Computed values

Crystal, System, Method, Remark, Result
"W (110), bare", "reaction [S]* + Ru(tmm)(CO)3 → [S]Ru(tmm)(CO)2* + CO (Ru(tmm)(CO)3 = tricarbonyl(trimethylenemethane)ruthenium) at a full inhibitor layer of butanethiol (bound by BuSH → C4H9* + S* + ½ H2; 2.7 per nm²), 1.48 nm² surface unit cell", optB88-vdW//r2SCAN+rVV10, "not checked against measurements; from a constrained structure, not a true saddle", E_TS − E(separated reactants) 0.41 eV; activation barrier relative to the adsorbed state 1.14 eV
amorphous SiC:H dielectric whose H atomic fraction is 42% (represented by Si40C44H60), "reaction Si-Si + H2O → Si-OH + H-Si of one molecule with one Si-Si bond, at one 2.49 Å bond picked for a low product, with the attacked Si bonded to 1 H, 2 C and 1 Si, and the leaving Si to 3 C and 1 Si at angles of 98°, 107° and 135° to the bond", PBE0-D3(BJ) on r2SCAN+rVV10 geometries, "barely checked against measurements; the glass is a bond-switching model; probably about 0.2 eV too low, to judge by coupled cluster on molecules", transition-state energy relative to the gas-phase molecule and pristine glass 1.74 eV; activation barrier ΔE‡ referenced to the molecule's most stable precursor state at the bond 1.95 eV
amorphous Al2O3 surface with an OH density of 7.2 nm⁻², "reaction Mo(cht)(CO)3 → Mo(cht)(CO)2* + CO (Mo(cht)(CO)3 = tricarbonyl(cycloheptatriene)molybdenum) at a full inhibitor layer of (dimethylamino)trimethylsilane (bound by SiMe3(NMe2) + H* → SiC3H9* + C2H7N; 2.7 per nm²), less one molecule per cell,, 1.11 nm² surface unit cell", HSE06-D3(BJ)//r2SCAN+rVV10, not checked against measurements; an unconfirmed saddle; one patch of a glass that a learned potential made; the slab has a lower form, "E_TS − E(separated reactants) 0.68 eV; activation barrier relative to the adsorbed state 1.72 eV; E_TS(inhibited) − E_TS(uninhibited), each at its best site 0.41 eV"
bare TiN(100), "reaction Ru(PhEt)(Et-chd) → Ru(PhEt)* + Et-chd* (Ru(PhEt)(Et-chd) = (1-ethyl-1,4-cyclohexadiene)(ethylbenzene)ruthenium) at a full inhibitor layer of acetic acid (bound by AcOH → C2H3O2* + ½ H2; 5.6 per nm²), 1.78 nm² cell", r2SCAN+rVV10, "not checked against measurements; a structure isn't fully relaxed; from a constrained structure, not a true saddle", "E_TS − E(separated reactants) 4.31 eV; E_TS(inhibited) − E_TS(uninhibited), each at its best site 4.20 eV"